Computed values

| Compound | Functional | Remark | Result |
|---|---|---|---|
| isolated Mo adatom on Ru(0001) under 3% biaxial tensile strain | r²SCAN+rVV10 | - | d(ad–Ru), shortest, most stable site 2.34 Å; perpendicular height over the clean surface's highest atom, in the most favorable site 1.62 Å; q_Bader at the most stable adsorption site 0.50 e; magnitude of the adatom's Hirshfeld magnetic moment (spin only) at the lowest-energy site 0.01 μB; E(hcp) − E(fcc) -0.482 eV |
| single Cu adatom atop a coherently strained Ru monolayer on Cu(111) | GGA-PBEsol | the adatom is metastable, as it's lower once it enters or rearranges the surface; the adatom is partly embedded, or the surface buckles under it; the added element's arrangement is assumed | d(ad–Ru), shortest, most stable site 2.43 Å; perpendicular height over the clean surface's highest atom, in the most favorable site 1.80 Å; q_Bader at the most stable adsorption site 0.11 e; magnitude of the adatom's Hirshfeld magnetic moment (spin only) at the lowest-energy site 0.03 μB |
| a single Ir adatom on bare RuAl(110) | rev-vdW-DF2 | - | d(ad–Ru), shortest, most stable site 2.39 Å; perpendicular height over the clean surface's highest atom, in the most favorable site 1.77 Å; q_Bader at the most stable adsorption site -0.79 e; magnitude of the adatom's Hirshfeld magnetic moment (spin only) at the lowest-energy site 0.00 μB |
| a single Ru adatom on one layer of pseudomorphic Ru on Ir(111) | r²SCAN+rVV10 | the added element's arrangement is assumed | d(ad–Ru), shortest, most stable site 2.36 Å; perpendicular height over the clean surface's highest atom, in the most favorable site 1.66 Å; q_Bader at the most stable adsorption site -0.03 e; magnitude of the adatom's Hirshfeld magnetic moment (spin only) at the lowest-energy site 0.67 μB; E(hcp) − E(fcc) -0.334 eV |